First-principles data

## YbAuIn2 in Cmcm, (001) surface, 3.8 Å film
MS-PBEl results
remark: doubtful
electronic density of states near the Fermi level (within about 0.2 eV): 0.932 states/eV per atom

## europium dicarbide (EuC<sub>2</sub>) in I4/mmm, (100) face, 3.8 Å thick
HISS results
ionization potential (IP): 4.90 eV